Computed values

MACE-MPA-0 (machine-learned potential) predicts that a sheet of ZrSnSSe3 has a heat of formation of -0.84 eV per atom.
r2SCAN predicts that rhombohedral Ir$_3$PbB (R$\bar{3}$m) has a mass density of 17.60 g/cm3, an avg. NN distance r$_{NN}$ of 2.310 Å, an a of 5.710 Å, a lattice parameter c of 15.93 Å and an average of the 10 shortest interatomic distances from the Pb site of 2.893 Å.